rev-vdW-DF2 run on reaction Rh(cod)(Cp)* → Rh(cyclo[CH2CH2CHCHCH2CHCHCH])(Cp)* + H* on Rh(111) precovered with 3.8 NH per nm², 1.57 nm² cell, cod: 1,5-cyclooctadiene (remark: this method missed its lab check on clean surfaces' barriers; any barrier to entering the layer is left out) finished: energy of the transition state relative to the gas-phase reactant = -0.34 eV
r2SCAN+rVV10//rev-vdW-DF2 run on Si2H6* → SiH3SiH2* + H* on Mo(110) already carrying 7.1 × 10¹⁴ F adatoms/cm², 1.12 nm² surface supercell (remark: the same calculation in rev-vdW-DF2 missed its lab check on clean surfaces' barriers; the barrier may be far too high, as the path may not begin at the reactant's lowest pose; the layer rearranges into a higher form than its reference, and a lower one may exist) finished: energy of the transition state relative to the gas-phase reactant = -2.79 eV
optB88-vdW//rev-vdW-DF2 run on the reaction Ru(cymene)(chd)* → Ru(cyclo[C(C(CH3)2)CHCHC(CH3)CHCH])(chd)* + H* on Ru(0001) precovered with 5.7 NH per nm², 1.59 nm² cell, chd: 1,3-cyclohexadiene, cymene: p-cymene (remark: the same calculation in rev-vdW-DF2 missed its lab check on clean surfaces' barriers; the barrier may be too high, as the path starts above the reactants' lowest state; any barrier to entering the layer is left out) finished: energy of the transition state relative to the gas-phase reactant = -0.23 eV